Within PBE, cubic AlLaO₃ (biaxial ε∥ = -1%, (001) plane) is found to have an E_strained − E_unstrained of 2.717 meV per atom and an average in-plane normal stress (+ tensile, − compressive) of -3.806 GPa.